Computed values

1. CHCHCCHCCH* + O* -> CHCHCCHCC* + OH* on Ir (100): harmonic transition-state theory on r²SCAN+rVV10//rev-vdW-DF2 (remark: the same calculation in rev-vdW-DF2 missed its lab check on barriers) common logarithm of the rate constant of the forward reaction in s⁻¹ per site, at 200 °C and unit coverages 2.3, common logarithm of the rate constant of the forward reaction in s⁻¹ per site, at 300 °C and unit coverages 4.2, common logarithm of the rate constant of the forward reaction in s⁻¹ per site, at 400 °C and unit coverages 5.5, log10 of the reverse rate coefficient in s⁻¹ per surface site at 300 °C, for unit coverages of the reacting species 4.4
2. RhCl(PF3)2* dissociation into RhCl(PF3)* and PF3* on Zn-precovered Rh(111) (15.9 Zn/nm²), 1.57 nm² cell: harmonic transition-state theory on optB88-vdW//rev-vdW-DF2 (remark: the same calculation in rev-vdW-DF2 missed its lab check on clean surfaces' barriers; it may split as it lands; no saddle was found on the path; may be too fast, as any rise to the separated fragments isn't counted) log10 k_fwd (s⁻¹) at 200 °C 2.1, log10 k_fwd (s⁻¹) at 300 °C 4.5, log10 k_fwd (s⁻¹) at 400 °C 6.1